Calculated properties

Compound & Space group & Case & Method & Remark & Result \\
\hline
Ag5Li3 & P4/mmm & - & DFT (r2SCAN) & doubtful & minimum first-shell distance around Li 2.769 Å \\
Li$_2$CdSiS$_2$Se$_2$ & Cc & - & DFT (r2SCAN) & - & minimum first-shell distance around Li 2.379 Å; distance from Li to its farthest first-shell neighbor 2.554 Å \\
LiGe2 & R-3m & +3% uniaxial strain along [0001], other dimensions held & DFT (r2SCAN) & doubtful & minimum first-shell distance around Li 2.786 Å; distance from Li to its farthest first-shell neighbor 2.886 Å \\
ordered LiSn$_{0.5}$Ge$_{0.5}$S$_2$ & Cm & - & hybrid DFT (HSE06) & - & minimum first-shell distance around Li 2.473 Å; distance from Li to its farthest first-shell neighbor 2.487 Å \\